Simulation summary

CuAgZnGeS<sub>4</sub> in I-4 | HSE06 hybrid DFT | energy of formation: -0.52 eV/atom
LaPdMnGe2 in I-4m2 | HSE06 hybrid DFT (remark: without LO-TO splitting) | top optical phonon: 230 cm-1
Sn<sub>3</sub>Ge<sub>3</sub>Se<sub>3</sub>STe<sub>2</sub> in Cm | PET-OMAD-S (machine-learned potential) | energy of formation: -0.28 eV/atom
intermetallic Ti<sub>4</sub>RuPd in P4/mmm | DFT (PBEsol) (remark: doubtful: the average over energy may be far from the value at the Fermi level itself, and can even change the other way) | density of states within about 0.2 eV of the Fermi level: 0.674 states/eV per atom